As measured, Si (phase not stated) has an electron mass of 0.19 m_e (light electrons (smaller of two masses)). At the r2SCAN level, hexagonal diamond Si (P63/mmc) shows an electron effective mass of 0.28 electron masses. At the r2SCAN+rVV10 level, MgIn2Te4 (I-42m) shows an electron effective mass of 0.16 electron masses. According to r2SCAN, CsAcPtO3 (C2/m) has an electron effective mass of 0.40 electron masses. At the r2SCAN+rVV10 level, CeIP (C2/m, monoclinic) shows an electron effective mass of 1.70 electron masses. According to r2SCAN+rVV10, C4H4N2 (P2_1/c, monoclinic) has an electron effective mass of 6.10 electron masses. At the r2SCAN level, FMoO4Sc (C2/m, monoclinic) shows an electron effective mass of 1.80 electron masses. At the r2SCAN+U level, Fr2NiF4 (I4/mmm) shows an electron effective mass of 7.90 electron masses. According to r2SCAN, BF4Ga (Pnma, orthorhombic) has an electron effective mass of 0.93 electron masses. At the r2SCAN+rVV10 level, Br15CoZr6 (Im-3m, cubic) shows an electron effective mass of 1.40 electron masses. According to r2SCAN+rVV10, FeRb2Se2 (Ibam, orthorhombic) has an electron effective mass of 6.70 electron masses. At the r2SCAN level, AlInMgO4 (P4_122, tetragonal) shows an electron effective mass of 0.33 electron masses. According to r2SCAN+rVV10, C16H26N2O7 (P1, triclinic) has an electron effective mass of 23.00 electron masses. According to r2SCAN+rVV10, Tl3CmS3 (P21/m) has an electron effective mass of 0.33 electron masses. According to r2SCAN+U, F5O3V4 (Cm, monoclinic) has an electron effective mass of 1.90 electron masses. According to r2SCAN, NpO8Se2Sr (P-1, triclinic) has an electron effective mass of 23.00 electron masses. According to r2SCAN, Be2Cs2MgS4 (C2/m, monoclinic) has an electron effective mass of 0.74 electron masses.